Simulation summary

TM predicts that a (001) surface slab of Sr$_{2}$TcO$_{4}$ (~13 Å thick, outermost Sr replaced by Pb) has a WF of 2.65 eV.
r²SCAN+SOC predicts that monoclinic Ta$_{8}$Nb$_{2}$C$_{7}$S (No. 9) (distant dopant pair) (remark: doubtful: it includes the strain energy of another functional's geometry) has a pair interaction energy (negative = attractive) of -0.388 eV.
MACE-MPA-0 (machine-learned potential) predicts that a neutral Ge vacancy (next to 2 Si and 2 Sn) in Sn5Ge3Si4 (P1) (24-atom cell, from the pure elements) has an energy of formation of 0.60 eV.
mBEEF predicts that rhombohedral Y$_{2}$SnN (No. 166) (remark: doubtful: it includes the strain energy of another functional's geometry) has an enthalpy of formation of -1.29 eV per atom.
r²SCAN+rVV10 predicts that a sheet of FeNb2S6 (C2/m) (2 layers) has a calculated E$_{gap}$ of 0.00 eV.
GGA-PBEsol predicts that a (110)-oriented surface of tetragonal CrIr$_{2}$Zn (No. 123) (7.7-Å-thick slab) has a DOS near E$_{F}$ (about ±0.2 eV) of 0.755 states/eV per atom.
GGA-PBEsol predicts that monoclinic Sn$_{3}$Si$_{3}$C$_{4}$Ge$_{2}$ (No. 8) has a DOS near E$_{F}$ (about ±0.4 eV) of 0.184 states/eV per atom.
EV93 gives an isolated sheet of Mo$_{2}$S$_{3}$Te (remark: doubtful) an E$_{vac}$ − E$_{CBM}$ of 4.25 eV.
LDA predicts that AgZnAsO4 (I-4) (remark: doubtful: it relaxed to a cell whose proportions differ from the given one's by over 8%) has an elastic stiffness c44 of 16.44 GPa, a Poisson's ratio ν$_{H}$ in the Hill approximation of 0.389, a longitudinal wave velocity of the polycrystalline aggregate of 3.152 km/s, a v$_{t}$ (polycrystal) of 1.343 km/s and a θ$_{D}$ from elastic constants of 191.0 K.
GGA-PBEsol gives a (10$\bar{1}$1)-oriented surface of hexagonal WRh$_{3}$ (No. 194) (12.7-Å-thick slab) a WF of 4.69 eV.
HSE predicts that Pb on the Pd site (Pb$_{\mathrm{Pd}}$) in pyrite-type PdSe$_{2}$ (x_Pb = 6.25%) has a calculated energy gap between occupied and unoccupied states of 0.000 eV.
EAM (force field) gives W5Al6 (Cmmm) an arithmetic mean of the Voigt and Reuss shear moduli of 42.22 GPa, a Hill Young's modulus E$_{H}$ of 115.2 GPa, a largest normal-mode wavenumber at the simulation cell's Brillouin-zone center of 306.2 1/cm, a Poisson's ratio ν$_{H}$ in the Hill approximation of 0.365, a longitudinal wave velocity of the polycrystalline aggregate of 4.597 km/s and a v$_{t}$ (polycrystal) of 2.122 km/s.
GGA-PBEsol gives tetragonal V$_{4}$AgTe$_{8}$ (No. 119) a DOS near E$_{F}$ (about ±0.4 eV) of 0.567 states/eV per atom, a spin polarization P close to the Fermi level of 18.99 % and a largest local magnetic moment (spin contribution) of 1.585 μ_B.
rSCAN predicts that a neutral Si self-interstitial (Si$_{\mathrm{i}}$) in rhombohedral Ta$_{2}$RuNiSi$_{2}$ (No. 160) (24 atoms per supercell, pure elements as reference) (remark: doubtful: it includes the strain energy of another functional's geometry) has an energy of formation of 1.88 eV.
PET-MAD-S 1.6 (machine-learned potential) predicts that orthorhombic NbW$_{2}$Mo$_{3}$ (No. 65) (remark: without LO-TO splitting) has a highest Γ-point phonon frequency of 238 1/cm.
HSE predicts that La on the Y site (La$_{\mathrm{Y}}$) in tetragonal BaYSe$_{2}$F (No. 123) (1 of 8 replaced) has a ΔE$_{sub}$ of 0.45 eV.
B3PW91 predicts that orthorhombic MoIn$_{2}$SbO$_{8}$ (No. 65) (remark: not the ground state) has a calculated largest spacing between adjacent energy levels near the Fermi level of 2.271 eV, a calculated energy gap between occupied and unoccupied states of 2.271 eV and a largest local magnetic moment (spin contribution) of 0.872 μ_B.
HSEsol gives a (110)-oriented surface of orthorhombic Sr$_{2}$MgSb$_{2}$ (No. 36) (9.2-Å-thick slab) (remark: doubtful: it includes the strain energy of another functional's geometry) a surface formation energy of 0.83 J m-2.
GAM predicts that the (11-20) surface of BeZn4S5 (R3m) (3.7 Å film) has an ionisation energy of 6.39 eV.
HSE predicts that a (010)-oriented surface of monoclinic InGaSe$_{3}$ (No. 9) (17.9-Å-thick slab) has a surface formation energy of 0.30 J m-2.
MACE-MPA-0 (machine-learned potential) predicts that BaCoSi (P4/nmm) has a bulk elastic modulus of 28 GPa.
r²SCAN gives CsCaHF2 (P4/mmm) an elastic stiffness c44 of 23.02 GPa, a Poisson's ratio ν$_{H}$ in the Hill approximation of 0.234, a longitudinal wave velocity of the polycrystalline aggregate of 4.584 km/s, a v$_{t}$ (polycrystal) of 2.703 km/s and a θ$_{D}$ from elastic constants of 336.2 K.
optB86b-vdW predicts that Br on the Se site (Br$_{\mathrm{Se}}$) in rock-salt SnSe (1 of 16 replaced) (remark: doubtful: it includes the strain energy of another functional's geometry) has a ΔE$_{sub}$ of 0.33 eV.
r²SCAN gives a neutral Cu vacancy in CoNiCuAl2 (P3m1) (30-atom cell) a DOS near E$_{F}$ (about ±0.4 eV) of 0.590 states/eV per atom.